According to r2SCAN+rVV10, the band of the O-H stretch of weakly hydrogen-bonded OH bonded to Si (one mode per cell) at the reacting site after the step O-H* + O-MoOCl3* → (O)2MoOCl2* + HCl (earlier: MoOCl4 binds at O-H and loses Cl as HCl) on a-SiO<sub>2</sub> terminated by OH at an areal density of 4.1 nm⁻² (1.5 nm² cell) (remark: such values missed their lab check in r2SCAN+rVV10; one small patch, and a learned potential made the glass; the product may have lower forms) has a harmonic wavenumber of 3618 cm-1 and a harmonic wavenumber with D in place of H of 2633 cm-1.